DFT results

crystal & symmetry & system & method & remark & result \\
\hline
SnSi$_5$C$_6$ & No. 156 & -2% uniaxial strain along [1-100] & GGA-PBEsol & - & elastic strain energy 5.754 meV atom⁻¹; tension-positive uniaxial stress -8.140 GPa \\
GeSi$_2$O$_6$ & No. 21 & +1.6% biaxial strain in the (010) plane & PET-OMAD-S (machine-learned potential) & - & elastic strain energy 3.849 meV atom⁻¹; average in-plane stress (σ$_{xx}$ + σ$_{yy}$)/2 (tensile > 0) 2.656 GPa \\
ordered Ge$_{0.5}$Si$_{2.5}$N$_4$ & No. 82 & +1% biaxial strain in the (110) plane & PET-OMAD-S+D3(BJ) (machine-learned potential) & - & elastic strain energy 3.160 meV atom⁻¹; average in-plane stress (σ$_{xx}$ + σ$_{yy}$)/2 (tensile > 0) 5.142 GPa \\
Mg$_{14}$AlSb & No. 187 & -3.6% biaxial strain in the (10-10) plane & GGA-PBE & doubtful & elastic strain energy 13.98 meV atom⁻¹ \\